DFT results

Formula; Case; Theory; Remark; Result
amorphous InGaZnO₄ with a low mass density of 5.24 g cm⁻³; In atom (bonded to 6 O at 2.09 to 2.24 Å), defect-free quenched configuration #6; HSE06 on r2SCAN geometries; "such values missed their lab check, which had only other elements; a learned potential made the glass"; quadrupole coupling C_Q of ¹¹⁵In 153 MHz
amorphous indium gallium zinc oxide with an atomic ratio of In:Ga:Zn = 3:1:2; In atom (bonded to 5 O at 2.00 to 2.33 Å), defect-free quenched configuration #7; HSE06 on r2SCAN geometries; "such values missed their lab check, which had only other elements; a learned potential made the glass"; quadrupole coupling C_Q of ¹¹⁵In -329 MHz
amorphous indium gallium zinc oxide with an atomic ratio of In:Ga:Zn = 10:1:1; "In atom (bonded to 6 O; 2.82 Å from the defect) at interstitial H (charge -1; as a hydroxyl; nearest metals In at 2.6 Å, Ga at 2.6 Å, Ga at 2.8 Å, In at 2.8 Å and In at 3.1 Å)"; r2SCAN meta-GGA; "such values missed their lab check, which had only other elements; a learned potential made the glass; it may ionize in a larger cell; metals trap two of the electrons, and in HSE06 such forms are almost never as stable as charge +1; includes a lasting rearrangement of the glass"; "quadrupole coupling C_Q of ¹¹⁵In 188 MHz; field-gradient asymmetry η 0.41"
In-Zn-O in the amorphous phase (In:Zn at. ratio 2:1); "In atom (bonded to 4 O and 1 H; to 5 O without the defect; 1.89 Å from the defect) at an O vacancy holding one H (charge +1; as H on metal; the missing O was bonded to 2 In and 2 Zn; nearest metals In at 2.1 Å, Zn at 2.2 Å, Zn at 2.6 Å, In at 2.6 Å and Zn at 3.3 Å)"; r2SCAN meta-GGA; "such values missed their lab check, which had only other elements; a learned potential made the glass"; "quadrupole coupling C_Q of ¹¹⁵In 267 MHz; field-gradient asymmetry η 0.82"